Al$_4$Au$_3$RuLa$_2$ (#115) was studied in DFT-r2SCAN, where its mean Bader effective charge Q$_B$ of La equals 1.59 e, its mean Bader effective charge Q$_B$ of Ru equals -1.70 e, its mean Bader effective charge Q$_B$ of Au equals -2.64 e and its mean Bader effective charge Q$_B$ of Al equals 1.61 e.
The 119Sn nuclear gamma resonance (NGR) spectrum of SnAgCaTe$_3$ (#11) was studied in r2SCAN+rVV10, where its Sn Mössbauer isomer shift with respect to CaSnO$_3$ or SnO$_2$ equals 2.97 mm/s, its ΔE$_Q$(Sn) equals 0.52 mm/s, its zz component of the Sn electric-field-gradient tensor in its principal axis system equals -6.23 ×10²¹ V/m² and its (V$_{xx}$ − V$_{yy}$)/V$_{zz}$ at the Sn site equals 0.24.
Zn$_6$BaSi$_2$ (#123) was studied in DFT-r2SCAN, where its elastic constant C$_{11}$ equals 145 GPa, its elastic constant C$_{12}$ equals 20.1 GPa, its elastic constant C$_{13}$ equals 45.5 GPa, its elastic constant C$_{33}$ equals 57.7 GPa, its elastic constant C$_{44}$ equals 49.2 GPa and its elastic constant C$_{66}$ equals 36.8 GPa.
NiRh3Ga2 (P4/mmm) was studied in DFT-r2SCAN, where its closest Rh–Ga contact distance equals 2.55 Å and its closest Ni–Rh contact distance equals 2.57 Å.
FeMnTa (#74) was studied in DFT-r2SCAN, where its 5d-projected local density of states at the Fermi level per eV per tantalum atom equals 0.45, its 3d-projected local density of states at the Fermi level per eV per manganese atom equals 0.42 and its 3d-projected local density of states at the Fermi level per eV per iron atom equals 0.43.
Within r2SCAN shifted to the HSE06 gap, GaAuS$_2$ (#7) is found to have a static index of refraction (electronic only) of 2.63, an electronic contribution to the dielectric constant of 6.90, a RI at 589 nm of 2.87, a long-wavelength birefringence of 0.087, a double refraction for 589 nm light of 0.161 and a direct optical absorption onset E$_{onset}$ at 1 μm⁻¹ of 2.51 eV.
GaInZnTeSe$_3$ (#1) was studied in r2SCAN+rVV10, where its distance to the convex hull equals 19 meV atom⁻¹, its cohesive energy (E$_{coh}$) equals 3.23 eV/atom, its density equals 5.37 g/cm3 and its energy of formation including the spin-orbit interaction equals -0.661 eV/atom.
HfNa$_4$Te$_4$ (#121) was studied in DFT-r2SCAN, where its E$_g$ (r2SCAN, no SOC) equals 2.45 eV.
K2NaIrO4 (I-4) was studied in r2SCAN shifted to the HSE06 gap, where its calculated blueshift of the absorption onset from the bandgap equals 0.00 eV, its direct optical absorption onset E$_{onset}$ at 10 μm⁻¹ equals 3.52 eV, its optical absorption coefficient for vertical transitions at a wavelength of 589 nm equals 1.7 per μm and its ideal solar cell efficiency η (thickness L = 0.5 μm, direct absorption) equals 22.2 %.
Within DFT-r2SCAN, Ca3Cu6Zn2 (Im-3m) is found to have an average QTAIM atomic volume of Ca of 14.8 Å3, an average QTAIM atomic volume of Cu of 17.2 Å3 and an average QTAIM atomic volume of Zn of 19.6 Å3.
NpY$_3$K$_4$S$_8$ (#166) was studied in r2SCAN+rVV10, where its valence band effective density of states N$_v$ at room temperature equals 1.1e+20 cm^-3, its energy offset ΔE to the next same-spin valence band equals 0.00 eV and its absolute VBM↑–VBM↓ separation equals 1.77 eV.
Zr$_{11}$Y (#191) was studied in DFT-r2SCAN, where its incompressibility equals 83 GPa.
Ba5MgAg2 (I4/mcm) was studied in DFT-r2SCAN, where its nearest-neighbour Ag–Ag distance equals 3.02 Å, its closest Ba–Ag contact distance equals 3.53 Å and its closest Ba–Mg contact distance equals 3.90 Å.
Within r2SCAN+U, WGaSr$_2$O$_6$ (#14) is found to have a Curie temperature of 18 K, a mean-field ordering temperature of 23 K, a Curie-Weiss temperature θ$_{CW}$ of 23 K, a magnon bandwidth W of 24 meV, a magnon stiffness constant D of 59 meV Å² and an exchange stiffness constant A$_{ex}$ of 0.19 pJ/m.
Within DFT-r2SCAN, AgNiAs$_2$ (#164) is found to have a zz component of the As electric-field-gradient tensor in its principal axis system of 5.39 ×10²¹ V/m², a (V$_{xx}$ − V$_{yy}$)/V$_{zz}$ at the As site of 0.00, an absolute value of eQV_zz/h at the arsenic nucleus of 40.5 MHz and a highest pure quadrupole resonance frequency of arsenic of 20.3 MHz.
Ti2TaPt3 (Imma) was studied in DFT-r2SCAN, where its elastic constant C$_{44}$ equals 130 GPa, its elastic constant C$_{55}$ equals 162 GPa and its elastic constant C$_{66}$ equals 128 GPa.
Within DFT-r2SCAN, Mo$_3$TiN$_4$ (#221) is found to have an absolute value of eQV_zz/h at the molybdenum nucleus of 2.01 MHz and a highest pure quadrupole resonance frequency of molybdenum of 0.581 MHz.
Sn$_2$Pd$_3$Ba (#183) was studied in DFT-r2SCAN, where its zz component of the Ba electric-field-gradient tensor in its principal axis system equals 15.2 ×10²¹ V/m², its (V$_{xx}$ − V$_{yy}$)/V$_{zz}$ at the Ba site equals 0.00, its absolute value of eQV_zz/h at the barium nucleus equals 87.0 MHz, its highest pure quadrupole resonance frequency of barium equals 43.5 MHz, its zz component of the Pd electric-field-gradient tensor in its principal axis system equals 5.83 ×10²¹ V/m² and its (V$_{xx}$ − V$_{yy}$)/V$_{zz}$ at the Pd site equals 0.20.
Within r2SCAN+rVV10, RhCs$_2$Br$_6$ (#225) is found to have a μ_Rh of 0.59 Bohr magnetons and a μ_Br of 0.04 Bohr magnetons.
CoTiP (#62) was studied in DFT-r2SCAN, where its worst-axis resistivity scaling figure of merit ρ$_0$ × λ equals 104 ×10⁻¹⁶ Ω m².
Within DFT-r2SCAN, Ag$_3$CuPd$_2$ (#2) is found to have a worst-axis resistivity scaling figure of merit ρ$_0$ × λ of 12.2 ×10⁻¹⁶ Ω m².
Within DFT-r2SCAN, Pd2Cu5Zn (Pbam) is found to have an interband imaginary permittivity ε″ at 0.5 eV of 33, an interband imaginary permittivity ε″ at 0.75 eV of 33, an interband imaginary permittivity ε″ at 1 eV of 59, an interband imaginary permittivity ε″ at 1.25 eV of 40, an interband imaginary permittivity ε″ at 1.5 eV of 26 and an interband imaginary permittivity ε″ at 2 eV of 14.
Within DFT-r2SCAN, PdCoHf$_2$ (#12) is found to have an abs(m$_{spin}$) on Co (SOC) of 0.75 Bohr magnetons.
Fe$_2$La$_2$O$_5$S$_2$ (#12) was studied in DFT-r2SCAN, where its energy offset ΔE to the next same-spin valence band equals 0.13 eV.